First-principles data

InCuTa₂O₆ in No. 155 by MACE-MPA-0 (machine-learned potential) -> B_0 112 GPa
AlGaP₂ in No. 115, P-4m2-ordered, unlike-pair fraction 67% by GFN1-xTB (tight binding) -> ΔE relative to the P-4m2 ordered structure (22% unlike pairs) -23.39 meV atom⁻¹